Simulation summary

| compound | theory | remark | result |
|---|---|---|---|
| SrZrxSn1−xO3 (x = 0.25)/SrHfO3 interface on Ba0.5Ca0.5Hf0.75Ge0.25O3(001) | a dielectric-dependent hybrid with spin–orbit coupling | this method failed a lab check: barrier for electrons | CBM of SrHfO3 relative to SrZr0.25Sn0.75O3 1.00 eV |
| β-(AlxGa1−x)2O3 (x = 0.625)/β-(AlxGa1−x)2O3 (x = 0.25) interface on β-Al0.5Ga1.5O3(001) | a dielectric-dependent hybrid with spin–orbit coupling | - | CBM of β-Al0.5Ga1.5O3 relative to β-Al1.25Ga0.75O3 -0.762 eV; theoretical bandgap of β-Al1.25Ga0.75O3 6.49 eV; theoretical bandgap of β-Al0.5Ga1.5O3 5.55 eV |
| In0.3125Al0.25Ga0.4375As/Si0.03125Ge0.96875 on GaAs(110) | HSE06 with spin–orbit coupling | this method failed a lab check: barrier for electrons | CBM of Si0.03125Ge0.96875 relative to In0.3125Al0.25Ga0.4375As -0.0269 eV |
| K0.5Ag0.5TaO3/PbSnO3 on BaTiO3(001) | a dielectric-dependent hybrid with spin–orbit coupling | this method failed a lab check: barrier for electrons | CBM of PbSnO3 relative to K0.5Ag0.5TaO3 -0.170 eV |
| Ge/AlP1−xSbx (x = 0.375) interface on Ge(110) | HSE06 with spin–orbit coupling | this method failed a lab check: barrier for electrons | CBM of AlP0.625Sb0.375 relative to Ge -0.234 eV |
| InP/In0.1875Al0.3125Ga0.5As0.8125P0.1875 interface on InP(110) | HSE06 with spin–orbit coupling | - | CBM of In0.1875Al0.3125Ga0.5As0.8125P0.1875 relative to InP 0.0415 eV; VBM of InP relative to In0.1875Al0.3125Ga0.5As0.8125P0.1875 -0.347 eV; theoretical bandgap of InP 1.38 eV; theoretical bandgap of In0.1875Al0.3125Ga0.5As0.8125P0.1875 1.08 eV |
| InAs1−xPx (x = 0.3125)/GaAs1−xSbx (x = 0.75) interface on AlP0.0625Sb0.9375(001) | HSE06 with spin–orbit coupling | - | CBM of GaAs0.25Sb0.75 relative to InAs0.6875P0.3125 0.420 eV; VBM of InAs0.6875P0.3125 relative to GaAs0.25Sb0.75 -0.577 eV; theoretical bandgap of InAs0.6875P0.3125 0.451 eV; theoretical bandgap of GaAs0.25Sb0.75 0.294 eV |
| ZnxCd1−xSe (x = 0.375)/Zn0.25Cd0.4375Mg0.3125Se0.875Te0.125 interface on InP(001) | HSE06 with spin–orbit coupling | - | CBM of Zn0.25Cd0.4375Mg0.3125Se0.875Te0.125 relative to Zn0.375Cd0.625Se 0.328 eV; VBM of Zn0.375Cd0.625Se relative to Zn0.25Cd0.4375Mg0.3125Se0.875Te0.125 -0.0577 eV; theoretical bandgap of Zn0.375Cd0.625Se 1.62 eV; theoretical bandgap of Zn0.25Cd0.4375Mg0.3125Se0.875Te0.125 1.89 eV |